{"compound": "InGaWO6", "space_group": "No. 163", "method": "r²SCAN", "centroid of the In-projected phonon DOS [cm⁻¹]": 159, "centroid of the Ga-projected phonon DOS [cm⁻¹]": 225, "centroid of the W-projected phonon DOS [cm⁻¹]": 182, "centroid of the O-projected phonon DOS [cm⁻¹]": 468}
{"compound": "Ag5Al2F12", "space_group": "No. 12", "method": "r²SCAN", "centroid of the Ag-projected phonon DOS [cm⁻¹]": 95, "centroid of the Al-projected phonon DOS [cm⁻¹]": 439, "centroid of the F-projected phonon DOS [cm⁻¹]": 289}